[DFT-HSE06] NaCuC2 (P4/mmm), +2% biaxial strain in the (110) plane, other dimensions held: calculated band gap = 2.15 eV
[HSE06+D3(BJ)] HgHBr (No. 1), lattice fixed to that of HgHI: calculated band gap = 2.52 eV